When VCrO2 (R-3m, rhombohedral) is calculated with SOGGA (remark: not the ground state), the mean density of states in a window of roughly ±0.2 eV centred on E_F is 0.735 states/eV per atom, the average v_F is 2.745 10⁵ m/s, the near-E_F spin polarization is 12.63 % and the maximum site-projected spin moment is 2.438 μB.
We ran r2SCAN meta-GGA on Ni3C (P6322, hexagonal) and found that its mean density of states in a window of roughly ±0.2 eV centred on E_F is 0.621 states/eV per atom and its ΔE (vs. R-3c phase) is 1.68 meV atom⁻¹.
We ran DFT-LDA on MgTa2B6 (P6/mmm) and found that its mean density of states in a window of roughly ±0.2 eV centred on E_F is 0.144 states/eV per atom.
When Ti5TaSb2 (P-4m2, tetragonal) ([001] axis strained by +2%, remaining dimensions unchanged) is calculated with v2-sregTM (remark: doubtful: the average over energy may be far from the value at the Fermi level itself, and can even change the other way), the mean density of states in a window of roughly ±0.2 eV centred on E_F is 1.572 states/eV per atom.
We ran HSE06 hybrid DFT on Zr4Pt2NiPd (Pm, monoclinic) (biaxial ε_∥ = +1.6%, (001) plane) and found that its mean density of states in a window of roughly ±0.2 eV centred on E_F is 0.476 states/eV per atom, its elastic strain energy is 4.402 meV atom⁻¹ and its mean biaxial stress (tension positive) is 2.501 GPa.
When FeV2Si2 (P4/mbm, tetragonal) is calculated with PBEsol+SOC, the mean density of states in a window of roughly ±0.2 eV centred on E_F is 0.725 states/eV per atom, the maximum site-projected spin moment is 1.368 μB and the maximum on-site orbital magnetic moment (absolute value) is 0.035 μB.
When TiAuZn2 (P4/mmm) is calculated with DFT-LDA, the mean density of states in a window of roughly ±0.2 eV centred on E_F is 0.939 states/eV per atom and the average v_F is 3.535 10⁵ m/s.
When Zr2VCr2N5 (R3m) (on the lattice of Ti2VCr2N5) is calculated with r2SCAN meta-GGA (remark: doubtful), the mean density of states in a window of roughly ±0.2 eV centred on E_F is 0.357 states/eV per atom, the near-E_F spin polarization is -50.08 % and the maximum site-projected spin moment is 2.385 μB.
We ran r2SCAN meta-GGA on BaNi3 (R-3m) (-1.5% biaxial strain in the (0001) plane) and found that its mean density of states in a window of roughly ±0.2 eV centred on E_F is 0.795 states/eV per atom, its average v_F is 3.199 10⁵ m/s, its elastic strain energy is 7.136 meV atom⁻¹ and its mean biaxial stress (tension positive) is -4.020 GPa.
We ran r2SCAN meta-GGA on WAu4 (I4/m, tetragonal) and found that its mean density of states in a window of roughly ±0.2 eV centred on E_F is 0.908 states/eV per atom, its isotropic shear modulus μ (Hill approximation) is 31.32 GPa, its E_VRH is 89.03 GPa, its C11 is 229.0 GPa, its C12 is 173.8 GPa and its C13 is 171.7 GPa.
When α′-Ag3In (Pm-3m, cubic) (+1.2% [110] uniaxial strain) is calculated with DFT (PBEsol), the mean density of states in a window of roughly ±0.2 eV centred on E_F is 0.288 states/eV per atom, the average v_F is 12.40 10⁵ m/s, the elastic strain energy is 0.543 meV atom⁻¹ and the uniaxial tensile stress (negative in compression) is 0.702 GPa.
When SrLaFe2O5 (P4/mmm, tetragonal) is calculated with DFT (PBEsol), the mean density of states in a window of roughly ±0.2 eV centred on E_F is 0.390 states/eV per atom, the near-E_F spin polarization is -28.21 %, the isotropic shear modulus μ (Hill approximation) is 71.41 GPa, the E_VRH is 180.9 GPa, the C11 is 248.4 GPa and the C12 is 106.5 GPa.